DFT results

compound; lab value; theory; remark; result
NdTe (100) on an In6WO12 (11-20) substrate; -; r2SCAN+rVV10; this method failed a lab check: work of separation; work of interfacial separation 1.91 J m⁻²
PtSi (101) on an AlGaAs2 (112) [zincblende (110)] substrate; -; r2SCAN+rVV10; this method failed a lab check: work of separation; work of interfacial separation 1.64 J m⁻²
SrAg5 (0001) on a Ba2TiSi2O8 (100) substrate; -; r2SCAN+rVV10 with HSE06 band edges; this method failed a lab check: a barrier's change between two metals on one substrate; "n-type Schottky barrier 0.96 eV; p-type Schottky barrier 4.90 eV"
TiSi (001) on an InGaN2 (010) [wurtzite (10-10)] substrate; -; r2SCAN+rVV10; -; "minimum distance across the interface d_min 1.84 angstrom; dipole-induced potential shift at the interface 0.12 eV"
Pd (001) on top of TiO2 (001) (anatase type); Pd on TiO2: Schottky barrier for electrons 0.67 eV (initial value in air, before hydrogen exposure); r2SCAN+rVV10 with HSE06 band edges; -; n-type Schottky barrier 0.65 eV
Cmcm TaB(111) on P63/mmc Zr(0001); -; r2SCAN+rVV10; -; "work of interfacial separation 4.58 J m⁻²; minimum distance across the interface d_min 2.38 angstrom; work function difference (TaB minus Zr) 0.10 eV"
Fm-3m Al(110) on Imma Ca3GeO(121); -; r2SCAN+rVV10; this method failed a lab check: work of separation; work of interfacial separation 1.10 J m⁻²
crystalline Ta3Tc/HfO2, interfacial oxygen 2 nm⁻²; -; r2SCAN with HSE06 band edges; "a learned potential made the glass; doubtful"; p-type Schottky barrier 3.994 eV